Computed values

compound	space group	case	functional	remark	result
polar o-HfO$_2$ with 6.25% of the cations replaced by Er and 1.56% of the O sites left vacant as compensation	-	(111) film at 0% biaxial strain, one quasi-random Hf30Er2O63 cell, uniform polarization reversal with oxygen crossing the cation planes, through Pbcm	GGA-PBEsol	not checked against measurements	ferroelectric switching barrier 165.9 meV per formula unit; energy of the switched state relative to the initial state, with the dopant sites unchanged 2.8 meV per formula unit; P$_s$ = ΔP/2 along the c axis 67.0 μC/cm²
Mg atom inserted into amorphous SiOCN containing 11% H	-	Fermi level at mid-gap	PBEsol on r²SCAN geometries	not checked against measurements; the glass is a bond-switching model; no lower charge was tried	thermodynamically stable charge state 0.00 e
amorphous In-Ga-Zn oxide (In:Ga:Zn = 3:2:1)	-	O atom (bonded to 3 In and 1 Ga; 2.55 Å from the defect) at interstitial H (charge +1; as a hydroxyl; nearest metals Ga at 2.4 Å, Zn at 2.4 Å, Zn at 2.6 Å, In at 2.6 Å and In at 2.7 Å)	LAK on r²SCAN geometries	such values missed their lab check; a learned potential made the glass; the sign means little, as η is near 1	¹⁷O quadrupolar coupling constant C_Q 3.32 MHz
monoclinic gallia	-	F-vacancy pair (F$_{\mathrm{O}}$–V$_{\mathrm{Ga}}$), on the Ga site with 4 O neighbours at a mean 1.84 Å and the O site with 3 Ga neighbours at a mean 1.91 Å, net spin 1 μB at charge -1 and 0 μB at charge -2, in a metastable form at charge -2	HISS	such values missed their lab check	emission FWHM at 0 K for electron capture in charge state -1 0.60 eV
a-SiBCN (8 at.% H, Si$_{28}$B$_{24}$N$_{54}$C$_8$H$_{10}$ supercell)	-	reaction B-N + CH3OH → B-OCH3 + H-N of one molecule with one B-N bond, at one 1.44 Å bond picked as typical, with the attacked B bonded to 2 N and 1 C, and the leaving N to 2 B and 1 Si at angles of 117° and 121° to the bond	PBE0-D3(BJ) on r²SCAN+rVV10 geometries	barely checked against measurements; the glass is a bond-switching model; this glass's gap and easiest reactions may be those of defects; probably about 0.2 eV too low, to judge by coupled cluster on molecules; the attacked bond doesn't fully break; counted from a lower form of the glass	transition-state energy relative to the gas-phase molecule and pristine glass 1.15 eV
[Ag(CH$_2$N$_5$)(OH)]- (solvent: water)	-	linear, singlet, ligand bound by 1 ring N; ligand, in any protonation state: 5-aminotetrazolate	B3LYP-D4/C-PCM with 12 explicit outer waters	-	Ag–N(ligand ring) bond length (mean) 2.093 Å; d$_{avg}$(Ag–OH) 2.092 Å; number of solute–outer water hydrogen bonds with the solute as donor 3; number of H-bonds accepted by the solute from the outer waters 5
zincblende gallium monoarsenide	-	B-vacancy pair (B$_{\mathrm{Ga}}$–V$_{\mathrm{Ga}}$), charge -1, spin 1, about Cs symmetry	r²SCAN on HSE06 geometries	-	integrated spin density summed over all As sites 1.73 electrons; integrated spin density summed over all B sites 0.01 electrons; integrated spin density summed over all Ga sites 0.27 electrons
a bilayer of GaSe-type GaInS2 (S-In-Ga-S from the bottom) on ZrS2 in AbC BaaB stacking	-	sites lettered from the bottom, anions in capitals, strained to a common lattice	LDA	not checked against measurements	valence band maximum with respect to the top-surface vacuum level -6.138 eV; conduction band minimum relative to the top vacuum level -5.181 eV
gallium mononitride (GaN)	P6$_3$mc, hexagonal	N-site F at an a+c mixed threading dislocation (TMD), Burgers vector 1/3⟨11-23⟩, line along [0001], glide plane (1-100), lowest core structure found, one defect per 10.4 Å of line	r²SCAN	-	distance between fluorine and its closest atom in the bulk, charge +2 2.21 Å; Lowdin charge of F, bulk defect in charge state +2 -0.41 e
reactant adduct in the vapor-phase protolysis step GaF$_3$ + PH$_3$ → Ga(PH$_2$)F$_2$ + HF	-	singlet	PBE0-D3(BJ)//ωB97X-D3(BJ)	not checked against measurements	enthalpy at 298 K with respect to the infinitely separated reactants -91.5 kJ/mol
additional tin atom in the amorphous Zr$_2$Al$_2$O$_7$ matrix	-	mean over cells' lowest sites	PBEsol on r²SCAN geometries	not checked against measurements; a learned potential made the glass; charge or spin leaves the guest in some cells; a charge between them is left out, as it didn't stay on the guest	(2+/0) CTL above the VBM 2.81 eV
In-Zn-O in the amorphous phase (In:Zn at. ratio 1:5)	-	O atom (neighbours Zn at 1.98 Å (which has 4 O), Zn at 1.98 Å (4 O), In at 2.18 Å (6 O), In at 2.18 Å (6 O)), defect-free, quenched sample 3, 1 eV broadening, energy scale calibrated to ZnO's measured peak	LAK with a full core hole on r²SCAN geometries	not checked against measurements; a learned potential made the glass	absolute height of the 1st of 3 peaks in the oxygen K-edge absorption spectrum 1.28 Mb; absolute height of the 2nd of 3 peaks in the oxygen K-edge absorption spectrum 0.61 Mb; σ$_{abs}$ at the 3rd of 3 O K-edge peaks 0.66 Mb
interstitial-type H defect near the boundary of non-crystalline La$_2$O$_3$ on non-crystalline SiO$_2$	-	3.5 Å into the amorphous SiO2 from interface 2, bonded to 1 O at charge +1, bonded to 1 Si at charge -1, Fermi level at the VBM of amorphous La2O3, against H2 molecules	HISS	one site in one model; not checked against measurements	E^f (q = 0) 2.31 eV
β-Si$_3$N$_4$(0001) surface with 6.0 NH$_2$/nm² and 6.0 NH/nm²	-	reaction N-H* + SiH2(NMe2)2 → N-SiH2(NMe2)* + HNMe2 (first ligand exchange), 1.50 nm² cell	transition-state theory on HSE06-D3(BJ)//r²SCAN+rVV10	r2SCAN+rVV10 missed its lab check on barriers; a higher saddle may lie on the way	log10(k$_f$/s⁻¹) at 100 °C starting from the adsorbed pre-reaction complex -2.8; log10(k$_f$/s⁻¹) at 200 °C starting from the adsorbed pre-reaction complex 0.2; log10(k$_f$/s⁻¹) at 300 °C starting from the adsorbed pre-reaction complex 2.1; log10(k$_f$/s⁻¹) at 400 °C starting from the adsorbed pre-reaction complex 3.4
SiO$_2$(101) (α-cristobalite, 4.9 single silanols/nm²)	-	band of the antisymmetric C-H stretch of CH3 bonded to C (6 modes per cell) at the reacting site after the step O-HfCl3* + tBuOH → O-HfCl2(OtBu)* + HCl (earlier: HfCl4 binds at O-H and loses Cl as HCl), 1.6 nm² cell	rev-vdW-DF2	not checked against measurements; the product may have lower forms	per-cell infrared absorption intensity for light polarized normal to the surface 20 km/mol
Pt 5-atom cluster supported on TiN(111) with a complete NH layer occupying the next layer of N sites	-	-	r²SCAN+rVV10	an idealized termination; this method missed its lab check; reactions weren't searched for, so a lower one may exist	relative energy of the surface-bond-cleaving geometry versus the lowest-lying intact geometry -1.02 eV
O/Au(111) with 3.4 O atoms nm⁻² adsorbed on the originally clean surface	-	0.87 nm² cell	rev-vdW-DF2//r²SCAN+rVV10	a rebuilt layer, which a real surface needn't reach; r2SCAN+rVV10 missed its lab check on level shifts	WF 5.83 eV; modification-induced work function change, ΔΦ 0.39 eV
(-111) surface of monoclinic HfO$_2$, hydroxylated with 2.3 terminal and 2.3 bridging OH groups per nm², after exchange of OH for Br at 3.1 per nm²	-	recoil ejection of HfBr from the surface, kick along the outward normal to the group HfBr as a whole with ligands that it shared with its neighbours, which has 5 Hf-O, 1 Hf-Br and 1 Br-Hf bonds to the surface and whose Hf lies 2.05 Å below the highest atom, 1.31 nm² cell at 0 K, one trajectory after a recoil of 23.82 eV	r²SCAN molecular dynamics	-	polar ejection angle θ of HfBr$_2$O at the moment of escape 47 °; E$_{trans}$,∥(HfBr$_2$O) on clearing the surface 1.36 eV; rovibrational kinetic energy of HfBr$_2$O as it clears the surface 3.45 eV; slab kinetic energy at the moment of HfBr$_2$O escape 4.33 eV; greatest atomic displacement in the substrate at the instant the recoiling HfBr$_2$O escapes 1.10 Å
corundum (aluminium oxide)	-	Y-vacancy pair (Y$_{\mathrm{Al}}$–V$_{\mathrm{O}}$), charge -1, spin 1/2, about C1 symmetry, nucleus: Al with 5 O at 1.87 to 2.05 Å, 3.03 Å from the atom with the most spin	r²SCAN on HSE06 geometries	-	²⁷Al nuclear quadrupole coupling constant (NQCC) -5.48 MHz; site spin magnetisation (Voronoi-cell integration) -0.024 electrons
CuAu-I ordered As$_2$GaIn	P-4m2, tetragonal	Ag substituting for Ga (Ag$_{\mathrm{Ga}}$), an ordered alloy, in its lowest form at each charge	DD-r²SCAN	the spin is unsure; not checked against measurements	algebraically smallest eigenvalue of P$_{ij}$, the elastic dipole tensor, in the 0 charge state (positive if the crystal expands) -3.9 eV; second-largest principal component of the elastic dipole tensor for charge state 0 (positive if the defect expands the lattice) 4.7 eV; highest principal component of the elastic dipole tensor, P$_{max}$ (charge state 0, positive for expansion of the host) 4.7 eV
bare W(110) surface	-	Cl atom (bonded to Si, and to W of the surface; one of 4 alike) of intact adsorbed Si2Cl6, coverage 0.88 per nm²	PBEsol ΔSCF on r²SCAN+rVV10 geometries	not checked against measurements; at best metastable, as a reacted form is lower	Cl 2p3/2 binding energy shift relative to Cl bonded to Si in gas-phase Si$_2$Cl$_6$ (work function of the adsorbate-free surface added) -1.11 eV
interstitial Ag in a-C:H (36 at.% H)	-	Fermi level at mid-gap	PBEsol on r²SCAN geometries	not checked against measurements; the glass is a bond-switching model	thermodynamically stable charge state 1 e
reaction cyclo[CCHCHCHCHCH]* → cyclo[CCCHCHCHCH]* + H* on Ru/Si-terminated CsCl-type RuSi(110) precovered with 12.3 Si per nm²	-	0.97 nm² cell	harmonic transition-state theory on RPBE//rev-vdW-DF2	the barrier may be too high, as the path starts above the reactants' lowest state; the surface itself rearranges	log10 of the site-normalized backward rate constant in s⁻¹ at unit coverages, 300 °C 2.4
hafnium zirconate (HfZrO$_4$)	Pc, monoclinic	La-Sr pair (La$_{\mathrm{Zr}}$–Sr$_{\mathrm{Hf}}$), polar orthorhombic phase, Hf and Zr in alternate (001) planes, charge -1	r²SCAN	such values missed their lab check	O 1s E$_B$(defective) − E$_B$(pristine) in the initial-state picture for an atom 3.1 Å from the defect centre 2.76 eV; initial-state O 1s core-level binding-energy shift relative to the perfect crystal (single atom 3.2 Å from the defect center, lower value of the 2 inequivalent sites at that distance) -0.61 eV; initial-state O 1s core-level binding energy shift relative to the pristine crystal for an atom 3.2 Å from the defect center (higher value of 2 inequivalent site types at that distance) -0.06 eV; O 1s E$_B$(defective) − E$_B$(pristine) in the initial-state picture for an atom 3.5 Å from the defect centre -0.49 eV; O 1s E$_B$(defective) − E$_B$(pristine) in the initial-state picture for an atom 3.6 Å from the defect centre 0.01 eV; O 1s E$_B$(defective) − E$_B$(pristine) in the initial-state picture for an atom 3.8 Å from the defect centre -0.51 eV
cubic zinc(II) sulfide	-	C substituting for S (C$_{\mathrm{S}}$)	G0W0 from r²SCAN + r²SCAN relaxation energies	a charge may not be stable; an unsure finite-size correction; the host's gap may be too narrow; not converged with the cell's size; not checked against measurements	(4+/3+) CTL above the VBM 0.33 eV
Ni in fcc Rh (at the Σ7 (321)[-111] STGB)	-	1.23 solute atoms per nm²	GGA-PBEsol	the same calculation in r2SCAN missed its lab check	ΔE$_{seg}$ of the lowest-energy segregation site vs. the most stable bulk Rh site (negative = favourable) -0.33 eV
ZnSnO$_3$ in the amorphous state	-	reaction Zn-O + H2 → Zn-H + H-O of one molecule with one Zn-O bond, at one 1.99 Å bond picked as typical, with the attacked Zn bonded to 4 O, and the leaving O to 4 Zn at angles of 90°, 109° and 113° to the bond	PBE0-D3(BJ) on r²SCAN+rVV10 geometries	a learned potential made the glass	calculated Γ-point band gap of the cell before the molecule is introduced 3.16 eV; calculated reactant-state energy gap of the cell at the Gamma point (molecule alongside) 3.23 eV
reaction Mo((CH3)3CN)2(N(CH3)2)2(g) + 2 SiH2I2(g) → MoSi2(s) + 2 CH3C(CH2)CH3(g) + 2 CH3NCH2(g) + 4 H2(g) + 2 I2(g) + N2(g)	-	-	ωB97M(2) with measured sublimation enthalpies and rev-vdW-DF2's formation energy of the solid	the same calculation in ωB97M-V missed its lab check	ΔH$_{rxn}$(298 K) 3.80 eV
bare MgO(100)	-	ordered monolayer of the amine C6H7N (R-NH2 → RNH2*, R = phenyl), 3.25 molecules per nm², 2 per cell	rev-vdW-DF2	this kind of calculation missed its lab check; such changes were mostly too negative	coating-induced work function change Δφ from the vacuum level shift under flat-band conditions -0.59 eV
wurtzite AlN	P63mc	Be on Al's site next to Ti on Al's site, charge 0	r²SCAN	-	Bader partial charge q on one aluminum atom lying 3.7 Å from the defect center 2.40 e; Bader partial charge q on one aluminum atom lying 4.0 Å from the defect center 2.40 e; Al Bader charge (mean of 2 atoms, 4.3 Å from defect centre) 2.40 e; Bader partial charge q on one nitrogen atom lying 4.3 Å from the defect center -2.39 e; Al Bader charge (mean of 2 atoms, 4.5 Å from defect centre) 2.40 e
Al- and H-doped o-ZrO$_2$ (Pca2₁), Al on 6.25% of cation sites and H on 3.12% of anion sites	-	stress-free, one quasi-random Zr30Al2O62H2 cell	LDA	-	average low-frequency dielectric constant at constant strain 24.8; static relative permittivity ε$_r$ along the long axis a at constant strain 20.5; static dielectric constant along b at fixed strain 26.6; clamped static relative permittivity along the polar axis c 27.4
CdMg$_3$Te$_4$	P-43m, cubic	Cr substituting for Mg (Cr$_{\mathrm{Mg}}$), an ordered alloy	HSE06	spin-orbit coupling matters here, and is left out; less sure for a partly filled d or f shell; the host's gap may be too narrow; this method missed its lab check	(+/0) CTL above the VBM 0.35 eV; (+/0) CTL below the CBM 2.41 eV; (0/-) CTL above the VBM 1.91 eV; (0/-) CTL below the CBM 0.84 eV